When Ba3MnNb2O9 (P-3m1) is calculated with r²SCAN+U, the mean linear thermal expansion at 300 K is 9.9 ppm/K, the mean linear thermal expansion from 300 to 1000 K is 10.8 ppm/K, the fully quasi harmonic thermal expansion at 300 K is 10.5 ppm/K, the mean Gruneisen parameter at 300 K is 1.70, the thermal pressure at 300 K is 4.1 MPa/K and the zero point swelling is 0.57 % of volume.